[MACE-MPA-0 (machine-learned potential)] Ge2IrPt3Si2 [#6]: Hill-averaged shear modulus GH = 63.96 GPa, VRH-averaged elastic modulus E = 171.8 GPa, Poisson's ratio (Hill) = 0.343, polycrystalline P-wave velocity = 4.564 km s⁻¹, shear sound speed (polycrystalline) = 2.229 km s⁻¹, Debye temperature from elastic wave velocities = 297.2 K
[rev-vdW-DF2] ordered WTiS3.5Se0.5 [#8]: cell volume per atom = 18.8 A^3/atom
[PBE0@PBE] AlB5N4P2 [#8], at 2 GPa: calculated energy gap = 1.98 eV
[DFT-r2SCAN] ordered PdGe0.5Si0.5 [#26]: D(E) averaged from about 0.2 eV below to about 0.2 eV above EF = 0.238 states/eV per atom
[PBE+U] GdMn3O7Sr2 [#47]: a-axis length = 3.850 Å, lattice constant b = 4.044 Å, length of lattice vector c = 11.71 Å
[WC] C3Hf3N4Nb4 [#8], +1% uniaxial strain along [010]: D(E) averaged from about 0.4 eV below to about 0.4 eV above EF = 0.334 states/eV per atom
[DFT-PBE] ordered Hg0.5Zn0.5Se0.5Te0.5 [#160]: cell volume per atom = 30.0 A^3/atom
[DFT-PBE] Al6Ga6NiSm4 [#229]: a-axis length = 8.691 Å